[ωB97X-D3(BJ)] gas-phase reaction CoCp(CO)2 + Si(NH2)4 → Co(NH2)(CO)2 + Si(NH2)3(cyclo[CHCHCHCHCH]), second reactant: a molecular model of an amino group; surface modeled: silicon nitride (remark: another of the model's groups binds in the highest saddle, which may lie too low): entropy of activation at 298 K and 1 bar relative to the separated reactants on the triplet path = -167.4 J/(mol K), change in zero-point energy on going from the free reactants to the triplet transition state = 0.0 kJ/mol
[ωB97X-D3(BJ)] exchange reaction SiH3N(CH3)2(g) + BCl3(g) → SiH2ClN(CH3)2(g) + BHCl2(g): ΔS‡ (298 K, 1 bar, singlet path, vs. separated reactants) = -178.4 J/(mol K), ZPE(TS) − ΣZPE(isolated reactants) for the singlet path = 10.5 kJ/mol
[ωB97X-D3(BJ)] gas-phase abstraction pathway from ReF6 + H to ReF5 + HF: entropy of activation at 298 K and 1 bar relative to the separated reactants on the triplet path = -83.4 J/(mol K), change in zero-point energy on going from the free reactants to the triplet transition state = 6.5 kJ/mol
[ωB97X-D3(BJ)] exchange reaction TiF4(g) + SiCl4(g) → TiClF3(g) + SiCl3F(g): ΔS‡ (298 K, 1 bar, singlet path, vs. separated reactants) = -154.0 J/(mol K), ZPE(TS) − ΣZPE(isolated reactants) for the singlet path = 2.9 kJ/mol
[ωB97X-D3(BJ)] the gas-phase abstraction Ir(MeCp)(chd) + H → Ir(cyclo[C(CH2)CHCHCHCH])(chd) + H2, chd: 1,3-cyclohexadiene: doublet TS entropy relative to isolated reactants (T = 298 K, p = 1 bar) = -96.9 J/(mol K), ΔZPVE from the separated reactants to the doublet TS = -6.8 kJ/mol
[ωB97X-D3(BJ)] gas-phase addition reaction of MoOF4 with H2O giving Mo(OH)2F4: ΔS‡ (298 K, 1 bar, singlet path, vs. separated reactants) = -143.3 J/(mol K), ZPE(TS) − ΣZPE(isolated reactants) for the singlet path = -0.8 kJ/mol
[ωB97X-D3(BJ)] the gas-phase reaction Hf(N(CH3)2)3Cp + SiH3OH → Hf(N(CH3)2)3(OSiH3) + CpH, second reactant: a molecular model of a lone silanol, in its smallest model; surface modeled: silica: ΔS‡ (298 K, 1 bar, singlet path, vs. separated reactants) = -181.0 J/(mol K), ZPE(TS) − ΣZPE(isolated reactants) for the singlet path = -8.2 kJ/mol
[ωB97X-D3(BJ)] gas-phase oxidative addition Mo(CH2CHCH2)Cp(CO) + CH3CH2I → Mo(CH2CHCH2)(C2H5)CpI(CO): ΔS‡ (298 K, 1 bar, singlet path, vs. separated reactants) = -196.1 J/(mol K), ZPE(TS) − ΣZPE(isolated reactants) for the singlet path = 3.8 kJ/mol
[ωB97X-D3(BJ)] the gas-phase reaction HfI4 + Si(OH)(OSiH3)3 → Hf(OSi(OSiH3)3)I3 + HI, second reactant: a molecular model of a lone silanol; surface modeled: silica (remark: another of the model's groups binds in the highest saddle, which may lie too low): ΔS‡ (298 K, 1 bar, singlet path, vs. separated reactants) = -231.2 J/(mol K), ZPE(TS) − ΣZPE(isolated reactants) for the singlet path = -8.0 kJ/mol
[ωB97X-D3(BJ)] formation of Zn(SiF2CH3)(CH3) from Zn(CH3)2 and SiF2 via gas-phase insertion: ΔS‡ (298 K, 1 bar, singlet path, vs. separated reactants) = -156.8 J/(mol K), ZPE(TS) − ΣZPE(isolated reactants) for the singlet path = 4.6 kJ/mol
[ωB97X-D3(BJ)] RhCl(PF3)2 + CH4 → RhH(CH3)Cl(PF3)2 (gas phase, oxidative addition): ΔS‡ (298 K, 1 bar, singlet path, vs. separated reactants) = -137.3 J/(mol K), ZPE(TS) − ΣZPE(isolated reactants) for the singlet path = -3.3 kJ/mol
[ωB97X-D3(BJ)] protonolysis reaction MoO2Cl2(g) + HI(g) → MoO2ClI(g) + HCl(g): ΔS‡ (298 K, 1 bar, singlet path, vs. separated reactants) = -144.7 J/(mol K), ZPE(TS) − ΣZPE(isolated reactants) for the singlet path = -2.2 kJ/mol
[ωB97X-D3(BJ)] gas-phase reaction Rh(acac)(COD) + SiH2Cl2 → RhH(SiHCl2)(acac)(COD), acac: acetylacetonate, cod: 1,5-cyclooctadiene: ΔS‡ (298 K, 1 bar, singlet path, vs. separated reactants) = -185.1 J/(mol K), ZPE(TS) − ΣZPE(isolated reactants) for the singlet path = 4.4 kJ/mol
[ωB97X-D3(BJ)] gas-phase silylation reaction MoOCl3 + SiH4 → MoO(SiH3)Cl2 + HCl: doublet TS entropy relative to isolated reactants (T = 298 K, p = 1 bar) = -150.5 J/(mol K), ΔZPVE from the separated reactants to the doublet TS = -0.9 kJ/mol
[ωB97X-D3(BJ)] the gas-phase abstraction MoF6 + CH3 → MoF5 + CH3F: doublet TS entropy relative to isolated reactants (T = 298 K, p = 1 bar) = -105.9 J/(mol K), ΔZPVE from the separated reactants to the doublet TS = 7.2 kJ/mol
[ωB97X-D3(BJ)] Ru(CH2CHCHCH2)(CO)2 + HCl → RuH(CH2CHCHCH2)Cl(CO)2 (gas phase, oxidative addition): ΔS‡ (298 K, 1 bar, singlet path, vs. separated reactants) = -147.9 J/(mol K), ZPE(TS) − ΣZPE(isolated reactants) for the singlet path = 1.5 kJ/mol
[ωB97X-D3(BJ)] exchange reaction SiH(CH3)3(g) + SiH2Cl2(g) → SiHCl(CH3)2(g) + SiH2ClCH3(g): ΔS‡ (298 K, 1 bar, singlet path, vs. separated reactants) = -179.8 J/(mol K), ZPE(TS) − ΣZPE(isolated reactants) for the singlet path = 7.1 kJ/mol
[ωB97X-D3(BJ)] gas-phase reaction WF6 + B(OH)(OSiH3)2 → W(OB(OSiH3)2)F5 + HF, second reactant: a molecular model of boron's hydroxyl; surface modeled: silica: ΔS‡ (298 K, 1 bar, singlet path, vs. separated reactants) = -173.1 J/(mol K), ZPE(TS) − ΣZPE(isolated reactants) for the singlet path = -3.2 kJ/mol
[ωB97X-D3(BJ)] the gas-phase ligand exchange TiF4 + SiH3N(CH3)2 → Ti(N(CH3)2)F3 + SiH3F: ΔS‡ (298 K, 1 bar, singlet path, vs. separated reactants) = -182.3 J/(mol K), ZPE(TS) − ΣZPE(isolated reactants) for the singlet path = 7.4 kJ/mol
[ωB97X-D3(BJ)] gas-phase reaction MoCl5 + B(OH)(OSiH3)2 → Mo(OB(OSiH3)2)Cl4 + HCl, second reactant: a molecular model of boron's hydroxyl; surface modeled: silica: doublet TS entropy relative to isolated reactants (T = 298 K, p = 1 bar) = -188.5 J/(mol K), ΔZPVE from the separated reactants to the doublet TS = -12.3 kJ/mol
[ωB97X-D3(BJ)] gas-phase reaction CH3C(O)OH + SiH(NH2)3 → H2 + Si(NH2)3(OC(O)(CH3)), second reactant: a molecular model of a hydride on nitride; surface modeled: silicon nitride: ΔS‡ (298 K, 1 bar, singlet path, vs. separated reactants) = -186.1 J/(mol K), ZPE(TS) − ΣZPE(isolated reactants) for the singlet path = 2.6 kJ/mol
[ωB97X-D3(BJ)] gas-phase reaction SiCl3(CH2CH2CH3) + cyclo[OSiH2OSiH2] → SiCl2(CH2CH2CH3)(OSiH2OSiH2Cl), second reactant: a molecular model of a siloxane ring of two Si; surface modeled: silica: ΔS‡ (298 K, 1 bar, singlet path, vs. separated reactants) = -182.1 J/(mol K), ZPE(TS) − ΣZPE(isolated reactants) for the singlet path = 3.8 kJ/mol
[ωB97X-D3(BJ)] gas-phase reaction Hf(CH3O)3Cp + cyclo[OSiH2OSiH2OSiH2] → Hf(OSiH2OSiH2OSiH2OCH3)(CH3O)2Cp, second reactant: a molecular model of a siloxane ring of three Si; surface modeled: silica: ΔS‡ (298 K, 1 bar, singlet path, vs. separated reactants) = -226.1 J/(mol K), ZPE(TS) − ΣZPE(isolated reactants) for the singlet path = 9.6 kJ/mol
[ωB97X-D3(BJ) (ωB97X-V for some structures)] gas-phase oxygen transfer Ru(PhEt) + N2O → RuO(PhEt) + N2, PhEt: ethylbenzene: ΔS‡ (298 K, 1 bar, singlet path, vs. separated reactants) = -169.9 J/(mol K), ZPE(TS) − ΣZPE(isolated reactants) for the singlet path = 3.4 kJ/mol
[ωB97X-D3(BJ)] W(CO)5 + H2O → WH(OH)(CO)5 (gas phase, oxidative addition): ΔS‡ (298 K, 1 bar, singlet path, vs. separated reactants) = -131.9 J/(mol K), ZPE(TS) − ΣZPE(isolated reactants) for the singlet path = -6.1 kJ/mol
[ωB97X-D3(BJ)] gas-phase silylation reaction Rh(CH2CHCH2)3 + Si2H6 → Rh(CH2CHCH2)2(SiH3) + SiH3CH2CHCH2: ΔS‡ (298 K, 1 bar, singlet path, vs. separated reactants) = -176.8 J/(mol K), ZPE(TS) − ΣZPE(isolated reactants) for the singlet path = 10.8 kJ/mol
[ωB97X-D3(BJ)] gas-phase oxidative addition Ir(Me-amd)(CO)2 + H2 → IrH2(Me-amd)(CO)2, Me-amd: N,N'-dimethylacetamidinate: ΔS‡ (298 K, 1 bar, singlet path, vs. separated reactants) = -123.3 J/(mol K), ZPE(TS) − ΣZPE(isolated reactants) for the singlet path = 10.6 kJ/mol
[ωB97X-D3(BJ)] gas-phase reaction Al(CH3CH(CH3)O)(CH3)2 + SiH(OSiH3)3 → Al(Si(OSiH3)3)(CH3CH(CH3)O)(CH3) + CH4, second reactant: a molecular model of a hydride; surface modeled: silica (remark: another of the model's groups binds in the highest saddle, which may lie too low): ΔS‡ (298 K, 1 bar, singlet path, vs. separated reactants) = -221.5 J/(mol K), ZPE(TS) − ΣZPE(isolated reactants) for the singlet path = -1.0 kJ/mol
[ωB97X-D3(BJ)] gas-phase reaction HfCl4 + Si(OOH)(OSiH3)3 → Hf(OOSi(OSiH3)3)Cl3 + HCl, second reactant: a molecular model of a hydroperoxide; surface modeled: silica (remark: another of the model's groups binds in the highest saddle, which may lie too low): ΔS‡ (298 K, 1 bar, singlet path, vs. separated reactants) = -198.2 J/(mol K), ZPE(TS) − ΣZPE(isolated reactants) for the singlet path = -9.1 kJ/mol
[ωB97X-D3(BJ)] gas-phase oxidative addition MoCp2 + NH3 → MoH(NH2)Cp2: entropy of activation at 298 K and 1 bar relative to the separated reactants on the triplet path = -140.0 J/(mol K), change in zero-point energy on going from the free reactants to the triplet transition state = -2.4 kJ/mol
[ωB97X-D3(BJ)] gas-phase protolysis Ru(dmpd)2 + HCOOH → Ru(HCOO)(dmpd) + Hdmpd, Hdmpd: 2,4-dimethyl-1,3-pentadiene, dmpd: 2,4-dimethylpentadienyl: ΔS‡ (298 K, 1 bar, singlet path, vs. separated reactants) = -176.0 J/(mol K), ZPE(TS) − ΣZPE(isolated reactants) for the singlet path = -9.1 kJ/mol
[ωB97X-D3(BJ)] gas-phase protolysis CoCp(CO)2 + CH3OH → Co(CH3O)(CO)2 + CpH: ΔS‡ (298 K, 1 bar, singlet path, vs. separated reactants) = -160.2 J/(mol K), ZPE(TS) − ΣZPE(isolated reactants) for the singlet path = -10.1 kJ/mol